r²SCAN run on MgBe2H6 [P21/c] finished: calculated E_gap = 4.47 eV